Simulation summary

crystal & system & method & barrier for electrons from GaAs by G0W0 [eV] & barrier for holes from GaAs by G0W0 [eV] & limiting barrier from GaAs by G0W0 [eV] \\
\hline
double perovskite La₂MgO₆Zr(010) & against: GaAs & band alignment in G0W0 (on r2SCAN's bands) & 3.98 & 1.70 & 1.70 \\